First-principles data

Task: estimate the r²SCAN result for phosphorus incorporated on the sulfur sublattice (P_S) in RbAcS2 in R-3m, no. 166.
Answer: emission linewidth at RT 0.44 eV and Huang–Rhys parameter S of the defect center 29.1